DFT results

Calculations on MnGa2O4 (Fd-3m) (at 300 K) with r2SCAN+U yield a lattice thermal conductivity of 16 W/(m K), an isotopically pure lattice thermal conductivity of 16 W/(m K), a lattice thermal conductivity in 100 nm grains of 7.8 W/(m K), a lattice thermal diffusivity of 5.5 mm²/s, an isochoric heat capacity of 2.94 MJ/(m³ K) and a heat capacity weighted anharmonic linewidth percent of frequency of 1.8. With DFT-r2SCAN, we obtain for SrGeV2O8 (C2/c, monoclinic) (600 K) a lattice thermal conductivity (a) of 1.5 W/(m K), a lattice thermal conductivity (b) of 2.4 W/(m K) and a lattice thermal conductivity (c) of 1.6 W/(m K).